According to r²SCAN+rVV10, Gd-doped tetragonal (P42/nmc) Hf0.5Zr0.5O2 with Gd on 6.25% of cation sites and compensating vacancies on 1.56% of O sites (clamped to the polar phase's (001) plane at -2% biaxial strain, in its own lowest orientation, one quasi-random Hf15Zr15Gd2O63 cell) (remark: this method missed its lab check) has a mean static permittivity (at fixed strain) of 38.7, a static permittivity normal to the film (at fixed strain, with its fourfold axis along the film's normal) of 21.2, a lowest principal static permittivity (at fixed strain) of 21.2, a middle principal static permittivity (at fixed strain) of 41.7 and a highest principal static permittivity (at fixed strain) of 53.2.
According to DFT-HSE06, O-deficient, Lu-doped monoclinic HfO2 (P21/c), 12.5% of cation sites holding Lu and 3.12% of O sites empty for charge neutrality (stress-free, one quasi-random Hf28Lu4O62 cell) has a mean static permittivity (at fixed strain) of 16.3, a lowest principal static permittivity (at fixed strain) of 14.1, a middle principal static permittivity (at fixed strain) of 16.7 and a highest principal static permittivity (at fixed strain) of 18.1.
At the r²SCAN+rVV10 level, monoclinic (P21/c) ZrO2 with La on 3.12% of the cation sites, Ga on 3.12% of the cation sites and compensating vacancies on 1.56% of the O sites (stress-free, one quasi-random Zr30LaGaO63 cell) shows a mean static permittivity (at fixed strain) of 20.3, a lowest principal static permittivity (at fixed strain) of 17.1, a middle principal static permittivity (at fixed strain) of 21.4 and a highest principal static permittivity (at fixed strain) of 22.5.
According to DFT-HSE06, monoclinic (P21/c) ZrO2 with N on 3.12% of the anion sites and compensating vacancies on 1.56% of the O sites (stress-free, Zr32O61N2 cell) has a mean static permittivity (at fixed strain) of 19.3, a lowest principal static permittivity (at fixed strain) of 16.7, a middle principal static permittivity (at fixed strain) of 20.2 and a highest principal static permittivity (at fixed strain) of 21.2.
At the DFT-PBEsol level, vacancy-compensated Al-doped Pca2₁ HfO2, Al on 12.5% of cation sites and vacancies on 3.12% of O sites ((111) film at 0% biaxial strain, one quasi-random Hf28Al4O62 cell) (remark: not checked against measurements; a more distorted form of the stress-free polar phase is lower) shows a mean static permittivity (at fixed strain) of 24.3, a static permittivity normal to the film (at fixed strain) of 27.4, a mean optical permittivity of 4.88, a static permittivity along the long axis a (at fixed strain) of 19.6, a static permittivity along b (at fixed strain) of 25.1 and a static permittivity along the polar axis c (at fixed strain) of 28.2.
According to r²SCAN+rVV10, vacancy-compensated Ca-doped Pca2₁ ZrO2, Ca on 3.12% of cation sites and vacancies on 1.56% of O sites (stress-free, one quasi-random Zr31CaO63 cell) has a mean static permittivity (at fixed strain) of 25.1, a static permittivity along the long axis a (at fixed strain) of 21.3, a static permittivity along b (at fixed strain) of 26.2 and a static permittivity along the polar axis c (at fixed strain) of 27.7.
According to DFT-PBEsol, Al-doped tetragonal (P42/nmc) ZrO2 with Al on 6.25% of cation sites and compensating vacancies on 1.56% of O sites (clamped to the polar phase's (001) plane at 0% biaxial strain, in its own lowest orientation, one quasi-random Zr30Al2O63 cell) (remark: the same calculation in r2SCAN+rVV10 missed its lab check) has a mean static permittivity (at fixed strain) of 47.6, a static permittivity normal to the film (at fixed strain, with its fourfold axis in the film's plane) of 57.1, a lowest principal static permittivity (at fixed strain) of 20.3, a middle principal static permittivity (at fixed strain) of 49.7 and a highest principal static permittivity (at fixed strain) of 72.8.
According to DFT-r2SCAN, monoclinic (P21/c) Hf0.5Zr0.5O2 with Ca on 3.12% of the cation sites and compensating vacancies on 1.56% of the O sites (clamped to the polar phase's (111) plane at +1% biaxial strain, in its own lowest orientation, one quasi-random Zr16Hf15CaO63 cell) (remark: not checked against measurements) has a mean static permittivity (at fixed strain) of 19.9, a static permittivity normal to the film (at fixed strain, with its long axis at about 55° to the film's normal, its twofold axis at about 55° to the film's normal and the normal within its obtuse angle) of 21.4, a mean optical permittivity of 4.81, a lowest principal static permittivity (at fixed strain) of 17.2, a middle principal static permittivity (at fixed strain) of 20.7 and a highest principal static permittivity (at fixed strain) of 21.8.
According to DFT (LDA), the 8-formula-unit anatase TiO2 cell containing 1 substitutional Dy_Ti and 1 interstitial H_i (lowest arrangement found, stress-free, space group P1, the ideal anatase cell's axes a ≤ b, single domain at 0 K and fixed strain) (remark: the same calculation in r2SCAN+rVV10 missed its lab check; functionals disagree over twofold along one direction; the cell is polar, so this may be a frozen ferroelectric's response) has a mean static permittivity of 33.1, a static permittivity along a of 33.5, a static permittivity along b of 42.5 and a static permittivity along c of 23.4.
According to r²SCAN+rVV10, tetragonal ZrO2:Mg,W (P42/nmc, 3.12% Mg and 3.12% W relative to all cations) (stress-free, one quasi-random Zr30MgWO64 cell) (remark: this method missed its lab check) has a mean static permittivity (at fixed strain) of 49.7, a lowest principal static permittivity (at fixed strain) of 19.3, a middle principal static permittivity (at fixed strain) of 61.4 and a highest principal static permittivity (at fixed strain) of 68.4.
At the DFT-HSE06 level, P42/nmc-phase ZrO2 with 6.25% Sn cation substitution and uncompensated vacancies on 1.56% of the O sites (stress-free, one quasi-random Zr30Sn2O63 cell) (remark: the same calculation in r2SCAN+rVV10 missed its lab check; the tetragonal cell is distorted, and is tetragonal only on average) shows a mean static permittivity (at fixed strain) of 38.0, a lowest principal static permittivity (at fixed strain) of 19.3, a middle principal static permittivity (at fixed strain) of 43.5 and a highest principal static permittivity (at fixed strain) of 51.2.
According to DFT (LDA), tetragonal (P42/nmc) Hf0.5Zr0.5O2 with Ge on 6.25% of the cation sites (clamped to the polar phase's (111) plane at +1% biaxial strain, in its own lowest orientation, one quasi-random Hf15Zr15Ge2O64 cell) (remark: the same calculation in r2SCAN+rVV10 missed its lab check) has a mean static permittivity (at fixed strain) of 42.5, a static permittivity normal to the film (at fixed strain, with its fourfold axis at about 55° to the film's normal) of 31.5, a lowest principal static permittivity (at fixed strain) of 20.1, a middle principal static permittivity (at fixed strain) of 39.9 and a highest principal static permittivity (at fixed strain) of 67.4.
According to DFT-HSE06, monoclinic HfO2 (P21/c) with 3.12% of its metal sites occupied by Si and 1.56% of its O sites empty, the vacancies being uncompensated (stress-free, one quasi-random Hf31SiO63 cell) (remark: not checked against measurements) has a mean static permittivity (at fixed strain) of 17.2, a mean optical permittivity of 4.34, a lowest principal static permittivity (at fixed strain) of 14.3, a middle principal static permittivity (at fixed strain) of 17.3 and a highest principal static permittivity (at fixed strain) of 20.0.
At the DFT-PBEsol level, vacancy-compensated Sc-doped Pca2₁ Hf0.5Zr0.5O2, Sc on 6.25% of cation sites and vacancies on 1.56% of O sites (stress-free, one quasi-random Hf15Zr15Sc2O63 cell) shows a mean static permittivity (at fixed strain) of 24.0, a static permittivity along the long axis a (at fixed strain) of 21.0, a static permittivity along b (at fixed strain) of 25.8 and a static permittivity along the polar axis c (at fixed strain) of 25.3.
According to DFT-r2SCAN, O-deficient, Ca-doped monoclinic ZrO2 (P21/c), 6.25% of cation sites holding Ca and 3.12% of O sites empty for charge neutrality (clamped to the polar phase's (001) plane at -2% biaxial strain, in its own lowest orientation, one quasi-random Zr30Ca2O62 cell) (remark: not checked against measurements) has a mean static permittivity (at fixed strain) of 18.9, a static permittivity normal to the film (at fixed strain, with its long axis along the film's normal and its twofold axis in the film's plane) of 16.5, a mean optical permittivity of 4.72, a lowest principal static permittivity (at fixed strain) of 16.3, a middle principal static permittivity (at fixed strain) of 19.7 and a highest principal static permittivity (at fixed strain) of 20.7.
At the r²SCAN+rVV10 level, tetragonal-phase Hf0.5Zr0.5O2 with space group P42/nmc (clamped to the polar phase's (011) plane at -1% biaxial strain, in its own lowest orientation, one quasi-random Hf16Zr16O64 cell) (remark: this method missed its lab check; functionals disagree widely) shows a mean static permittivity (at fixed strain) of 79.4, a static permittivity normal to the film (at fixed strain, with its fourfold axis in the film's plane) of 168.5, a lowest principal static permittivity (at fixed strain) of 17.6, a middle principal static permittivity (at fixed strain) of 52.3 and a highest principal static permittivity (at fixed strain) of 168.5.
According to DFT-r2SCAN, polar orthorhombic (Pca21) HfO2 with La on 18.8% of the cation sites and compensating vacancies on 4.69% of the O sites (stress-free, one quasi-random Hf26La6O61 cell) (remark: the polar phase is strongly distorted) has a mean static permittivity (at fixed strain) of 24.0, a static permittivity along the long axis a (at fixed strain) of 23.2, a static permittivity along b (at fixed strain) of 23.4 and a static permittivity along the polar axis c (at fixed strain) of 25.5.
According to r²SCAN+rVV10 with PBEsol's Born charges and ε∞, perovskite SrTiO3 with 1 Ti replaced by Hf in a supercell of 4 formula units ((111) film at -2% biaxial strain, space group P1, pseudocubic axes a ≤ b ≤ c, single domain at 0 K and fixed strain) (remark: this method missed its lab check; for one orientation of the dopants; the cell is polar, so this may be a frozen ferroelectric's response; omits the quantum motion that keeps real SrTiO3 non-polar) has a mean static permittivity of 190, a static permittivity normal to the film of 256, a static permittivity along a of 263, a static permittivity along b of 243 and a static permittivity along c of 65.2.
According to DFT-PBEsol, vacancy-compensated Mg-doped Pca2₁ ZrO2, Mg on 3.12% of cation sites and vacancies on 1.56% of O sites ((001) film at +3% biaxial strain, one quasi-random Zr31MgO63 cell) (remark: not checked against measurements) has a mean static permittivity (at fixed strain) of 30.5, a static permittivity normal to the film (at fixed strain) of 31.7, a mean optical permittivity of 5.40, a static permittivity along the long axis a (at fixed strain) of 23.5, a static permittivity along b (at fixed strain) of 36.2 and a static permittivity along the polar axis c (at fixed strain) of 31.7.
At the DFT-PBEsol level, polar orthorhombic (Pca21) HfO2 with Ti on 6.25% of the cation sites ((001) film at 0% biaxial strain, one quasi-random Hf30Ti2O64 cell) (remark: not checked against measurements) shows a mean static permittivity (at fixed strain) of 24.5, a static permittivity normal to the film (at fixed strain) of 24.5, a mean optical permittivity of 5.29, a static permittivity along the long axis a (at fixed strain) of 21.7, a static permittivity along b (at fixed strain) of 27.4 and a static permittivity along the polar axis c (at fixed strain) of 24.5.
At the DFT-PBEsol level, Ca-doped tetragonal (P42/nmc) ZrO2 with Ca on 3.12% of cation sites and compensating vacancies on 1.56% of O sites (clamped to the polar phase's (111) plane at +2% biaxial strain, in its own lowest orientation, one quasi-random Zr31CaO63 cell) (remark: the same calculation in r2SCAN+rVV10 missed its lab check; the tetragonal cell is distorted, and is tetragonal only on average) shows a mean static permittivity (at fixed strain) of 43.7, a static permittivity normal to the film (at fixed strain, with its fourfold axis at about 55° to the film's normal) of 30.9, a lowest principal static permittivity (at fixed strain) of 22.3, a middle principal static permittivity (at fixed strain) of 38.1 and a highest principal static permittivity (at fixed strain) of 70.8.
According to DFT-PBEsol, O-deficient, Sc-doped monoclinic ZrO2 (P21/c), 6.25% of cation sites holding Sc and 1.56% of O sites empty for charge neutrality (clamped to the polar phase's (001) plane at +3% biaxial strain, in its own lowest orientation, one quasi-random Zr30Sc2O63 cell) (remark: not checked against measurements) has a mean static permittivity (at fixed strain) of 20.7, a static permittivity normal to the film (at fixed strain, with its long axis in the film's plane and its twofold axis in the film's plane) of 22.5, a mean optical permittivity of 5.23, a lowest principal static permittivity (at fixed strain) of 17.9, a middle principal static permittivity (at fixed strain) of 21.6 and a highest principal static permittivity (at fixed strain) of 22.5.
At the DFT-HSE06 level, polar orthorhombic (Pca21) HfO2 with Dy on 12.5% of the cation sites and compensating vacancies on 3.12% of the O sites (stress-free, one quasi-random Hf28Dy4O62 cell) shows a mean static permittivity (at fixed strain) of 21.7, a static permittivity along the long axis a (at fixed strain) of 18.8, a static permittivity along b (at fixed strain) of 22.0 and a static permittivity along the polar axis c (at fixed strain) of 24.4.
According to DFT-HSE06, Gd,Nb-codoped polar orthorhombic ZrO2 (Pca2₁) with 12.5% Gd and 12.5% Nb on the cation sites (stress-free, one quasi-random Zr24Gd4Nb4O64 cell) (remark: the polar phase is strongly distorted) has a mean static permittivity (at fixed strain) of 35.8, a static permittivity along the long axis a (at fixed strain) of 21.8, a static permittivity along b (at fixed strain) of 34.6 and a static permittivity along the polar axis c (at fixed strain) of 50.9.